ZrO₂:Gd (Pca2₁, 12.5% cation-site substitution, 3.12% of O sites vacant for charge balance), cell and ions relaxed to zero stress, single Zr₂₈Gd₄O₆₂ SQS cell
functional: r2SCAN
remark: not checked against measurements; a more distorted form of the stress-free polar phase is lower; 4f levels left out
calculated band gap (counting any defect levels): 4.0 eV